{"formula": "bare Ru(0001)", "case": "reaction [C4H4S]* + Ru(tmm)(CO)3 → [C4H4S]Ru(tmm)(CO)2* + CO (Ru(tmm)(CO)3 = tricarbonyl(trimethylenemethane)ruthenium) at a full inhibitor layer of thiophene (bound by thiophene → C4H4S*; 2.5 per nm²), less one molecule per cell,, 1.57 nm² cell, gas at 10 Pa", "xc": "transition-state theory on r²SCAN+rVV10", "remark": "not checked against measurements; from a constrained structure, not a true saddle; other bonds change too; the top may be a constrained point on the way into the layer; with estimated vibrations", "log10(net TOF / s⁻¹) at 150 °C, without competing reactions": 3.0, "log10(net TOF / s⁻¹) at 250 °C, without competing reactions": 2.1, "log10(net TOF / s⁻¹) at 350 °C, without competing reactions": 1.6}
{"formula": "180°-twisted bilayer with a lower MoS2 layer on AbA sites and an upper WS2 layer on BaB sites", "case": "sites lettered from the bottom, anions in capitals, strained to a common lattice, in an applied vertical field D/ε0, positive upward, atoms held fixed, steps are vacuum above minus below, without the applied field's own drop", "xc": "LDA", "remark": "not checked against measurements", "potential step ΔV under a vertical field of -2 V/nm [mV]": -2028.0, "potential step ΔV under a vertical field of -1 V/nm [mV]": -993.7, "potential step ΔV under a vertical field of -0.4 V/nm [mV]": -373.2, "potential step ΔV under a vertical field of 0 V/nm [mV]": 40.5, "potential step ΔV under a vertical field of 0.4 V/nm [mV]": 454.1, "potential step ΔV under a vertical field of 1 V/nm [mV]": 1074.9}
{"formula": "La3Sn4", "sg": "Cmcm", "case": "r2SCAN-relaxed structure, a < b < c", "xc": "LAK + Boltzmann transport with a constant relaxation time", "remark": "the same calculation in r2SCAN missed its lab check on Hall coefficients for a constant mean free path", "ordinary Hall coefficient R0 at 295 K in a weak field parallel to a (negative for electron-like carriers) [×10⁻¹⁰ m³/C]": 11.5, "ordinary Hall effect (OHE) coefficient in a weak b-axis magnetic field at 295 K (negative for electrons) [×10⁻¹⁰ m³/C]": 16.0, "RH (ordinary, B → 0, B ∥ c, T = 295 K, negative if electron-like) [×10⁻¹⁰ m³/C]": 18.2, "ordinary Hall coefficient R0 in the weak-field limit at 295 K, averaged over directions (negative for electron-like carriers) [×10⁻¹⁰ m³/C]": 15.2}
{"formula": "c-boron nitride", "case": "H-for-N substitution, 1×10²⁰ cm⁻³ of defects in the +2 charge state, neglecting phonon-carrier scattering", "xc": "r²SCAN + T-matrix and Boltzmann transport", "remark": "this method missed its lab check on dopants that give free carriers", "lattice thermal conductivity at room temperature with defect scattering from the mass difference only [W/m-K]": 716}
{"formula": "Ir(111) clean surface", "case": "reaction F* + SiF3* → SiF4 (ligand's removal by a reducing agent's fragment; following SiF4 → SiF3* + F*; the grafted Si is bonded to one Ir of the surface), A = 1.02 nm² per surface cell", "xc": "rev-vdW-DF2//r²SCAN+rVV10", "remark": "not checked against measurements", "activation energy Ea [eV]": 0.39, "ΔE‡_rev (adsorbed products) [eV]": 1.03}
{"formula": "CO adsorbed on Mo(110), with half a layer of O in threefold hollows (2×1)", "case": "coverage 0.89 per nm², intact", "xc": "rev-vdW-DF2", "shortest C_ads–Mo_surf bond distance [Å]": 2.02}
{"formula": "aluminum antimonide", "case": "Mn-for-Al substitution, μi = μi(pure element) for every species", "xc": "r²SCAN+rVV10 with HSE06 band edges", "remark": "not checked against measurements", "formation energy for EF in the middle of the band gap [eV]": 0.55, "preferred defect charge q with the electron chemical potential at mid-gap [e]": -1}
{"formula": "SiOₓ glass (x = 1.5, simulated as Si44O66)", "case": "reaction Si-O + HF → Si-F + H-O of one molecule with one Si-O bond, at one 1.65 Å bond picked for a low product, with the attacked Si bonded to 2 O and 2 Si, and the leaving O to 2 Si at an angle of 153° to the bond, with the molecule beside it, before it reacts", "xc": "r²SCAN+rVV10", "remark": "the glass is a bond-switching model", "distance between the attacked Si and the leaving O [Å]": 1.66, "interatomic distance from the attacked Si center to the F of the reacting molecule [Å]": 4.47, "distance between the attacking molecule's fluorine and the transferring hydrogen [Å]": 0.95, "distance between the leaving-group oxygen and the transferring hydrogen [Å]": 4.60}
{"formula": "interstitial O at the Σ3 (111)[1-10] symmetric tilt grain boundary in CsCl-type IrAl", "case": "one solute atom per 0.62 nm²", "xc": "r2SCAN", "remark": "not checked against measurements; the fracture surfaces are metastable", "change in ideal work of separation per segregant atom, Rice-Wang thermodynamic model, segregant at its most favourable site on either fracture surface (negative if embrittling) [eV]": -1.16, "areal change in separation energy caused by the solute, for the most favorable site on either fracture surface [J/m²]": -0.30, "energy to transfer the solute from an interstitial site in bulk IrAl to its most stable site on either fracture surface [eV]": -3.70}
{"formula": "clean (2 × 1) Si(001) surface", "case": "band of the symmetric Si-Cl stretch of Cl bonded to Si (one mode per cell) at the reacting site after the step SiH2Cl2(g) → SiHCl2* + H* (at neighbouring atoms of two dimers in one row (bare Ge and bare Ge)), in-plane cell area of 2.4 nm²", "xc": "r²SCAN+rVV10", "remark": "the product may have lower forms", "mean length of the bonds involved in the stretch [Å]": 2.054, "longitudinal interatomic force constant (Cartesian IFC) of the bond [eV/Å²]": 14.4, "participation of the named motion in the band [%]": 75}
{"formula": "perovskite SrTiO3 with 3 Sr replaced by Ba in a supercell of 4 formula units", "case": "lowest arrangement found, (111) film at +2% biaxial strain, space group Pm, pseudocubic axes a ≤ b ≤ c, single domain at 0 K and fixed strain", "xc": "LDA", "remark": "the same calculation in r2SCAN+rVV10 missed its lab check; for one orientation of the dopants; the cell is polar, so this may be a frozen ferroelectric's response; omits the quantum motion that keeps real SrTiO3 non-polar", "average total (electronic + ionic) dielectric constant": 64.2, "out-of-plane static dielectric constant": 58.9, "static dielectric constant along a": 54.8, "static relative permittivity along the b axis": 68.9, "static permittivity parallel to the c axis": 68.9}
{"formula": "amorphous oxide of In and Ga in the atomic ratio 1:2", "case": "O atom (bonded to 2 In and 2 Ga at 1.92 to 2.29 Å), sample 1, generated by quenching, no defect introduced", "xc": "r²SCAN with semicore states", "remark": "such values missed their lab check; a learned potential made the glass", "¹⁷O quadrupole coupling constant (C_Q) [MHz]": 2.76}
{"formula": "the reaction WH2* → WH* + H* on W(110)", "xc": "r²SCAN+rVV10//rev-vdW-DF2", "remark": "the same calculation in rev-vdW-DF2 missed its lab check", "activation barrier relative to the adsorbed reactant [eV]": 0.55}
{"formula": "Ba3Ge5", "sg": "Cmcm", "case": "r²SCAN meta-GGA geometry, axes labelled c, a, b from longest to shortest", "xc": "PBEsol", "Sharvin conductance per unit area through the (111) plane [×10¹⁵ S/m²]": 0.211}
{"formula": "clean Cu(111) surface", "case": "Al atom (bonded to Cl, and to 3 Cu of the surface) of intact adsorbed AlCl, coverage 1.14 × 10¹⁴ cm⁻²", "xc": "RPBE ΔSCF on r²SCAN+rVV10 geometries", "remark": "its lab check passed, but had no case like this; its calibration, in a metal, may not carry over", "binding energy Eb of the aluminum 2p3/2 level with respect to the Fermi energy after calibration to one experimental line [eV]": 73.30}
{"formula": "an isolated pair of neutral Rb and Te atoms", "case": "lowest electronic state found", "xc": "scalar-relativistic r²SCAN", "highest occupied orbital eigenvalue εH at 0.3 Å [eV]": -3.41, "highest occupied orbital eigenvalue εH at 0.35 Å [eV]": -3.59, "highest occupied orbital eigenvalue εH at 0.4 Å [eV]": -2.45, "highest occupied orbital eigenvalue εH at 0.45 Å [eV]": -3.22, "highest occupied orbital eigenvalue εH at 0.5 Å [eV]": -3.88, "highest occupied orbital eigenvalue εH at 0.6 Å [eV]": -3.68}
{"formula": "splitting of chemisorbed SiH3F into adsorbed SiH3 and a fluorine adatom on Si-terminated CoSi2(111)", "xc": "r²SCAN+rVV10//rev-vdW-DF2", "remark": "the same calculation in rev-vdW-DF2 missed its lab check", "activation barrier relative to the adsorbed reactant [eV]": 0.81, "transition-state energy relative to the gas-phase reactant [eV]": 0.55}
{"formula": "c-boron arsenide", "case": "Sb-for-B substitution, q = +2", "xc": "HSE06", "remark": "from a small supercell, whose images affect the defect strongly", "interatomic separation r(Sb-As) for the 4 As atoms closest to Sb [Å]": 2.44, "Sb–As stretching force constant for the 4 nearest As neighbors [eV/Å²]": 13.8}
{"formula": "gaseous RuCp⁻", "case": "quintet, anion of: (cyclopentadienyl)ruthenium", "xc": "PBE0-D3(BJ)//ωB97X-D3(BJ)", "remark": "a ground state's spin is unsure", "triplet–quintet electronic energy gap, E(triplet) − E(quintet) [eV]": 0.07}
{"formula": "rutile TiO2 with 1 N for O and 1 interstitial H in 8 formula units", "case": "lowest arrangement found, stress-free, space group Cm, the ideal rutile cell's axes a ≤ b, single domain at 0 K and fixed strain", "xc": "r²SCAN+rVV10 with PBEsol's Born charges and ε∞", "remark": "this method missed its lab check; a very soft mode makes the permittivity uncertain along one axis; undoped rutile TiO2 comes out much too soft", "average total (electronic + ionic) dielectric constant": 207, "static dielectric constant along a": 145, "static relative permittivity along the b axis": 182, "static permittivity parallel to the c axis": 295}
{"formula": "a single Rh adatom on Rh(111) with Al in a quarter of its top layer", "xc": "RPBE", "remark": "not checked against measurements; the added element's arrangement is assumed", "lowest hopping diffusion barrier [eV]": 0.373}
{"formula": "wurtzite GaN with Mg on 25% of the cation sites and Ti on 25% of the cation sites", "case": "stress-free, one quasi-random Ga24Mg12Ti12N48 cell, uniform polarization reversal through the layered hexagonal structure", "xc": "r²SCAN+rVV10", "remark": "this method missed its lab check; real films switch at far lower fields", "Ec (intrinsic, max. path slope, forward) [MV/cm]": 17.0, "intrinsic Ec from the steepest slope of the path (backward) [MV/cm]": 14.9}
{"formula": "amorphous SiO2 with 4.1 OH per nm²", "case": "reaction O-H* + Ta(NMe2)5 → O-Ta(NMe2)4* + HNMe2 (Ta(NMe2)5 = pentakis(dimethylamido)tantalum) at a full inhibitor layer of bis(dimethylamino)dimethylsilane (bound by SiMe2(NMe2)2 + H* → SiC4H12N* + C2H7N; 2.1 per nm²), less one molecule per cell,, 1.45 nm² cell, gas at 10 Pa", "xc": "transition-state theory on ωB97M-V//r²SCAN+rVV10", "remark": "not checked against measurements; one patch of a glass that a learned potential made; the reference layer relaxed to a lower form; the slab has a lower form; with estimated vibrations", "activation energy for reaction out of the adsorbed state from the Arrhenius equation at 250 °C [eV]": 0.41, "log10[k(250 °C)/s⁻¹] for the adsorbed precursor state reacting": 10.4, "decadic logarithm of the reverse reaction rate constant, k in s⁻¹, at 250 °C": 8.7, "log10 of the reactive sticking coefficient at 250 °C": -1.1}
{"formula": "amorphous 2:1:1 indium-gallium-zinc oxide", "case": "O atom (neighbours Ga at 1.86 Å (which has 4 O), Ga at 1.90 Å (4 O), In at 2.26 Å (6 O); 2.5 Å from the defect) at interstitial H (charge -1; as H on metal; nearest metals Ga at 1.7 Å, Ga at 1.7 Å, Ga at 2.8 Å, Ga at 3.1 Å and Zn at 3.3 Å)", "xc": "r2SCAN", "remark": "such values missed their lab check; a learned potential made the glass; usually not the lowest form at this charge", "¹⁷O quadrupole coupling constant (C_Q) [MHz]": 4.66, "ηQ": 0.30}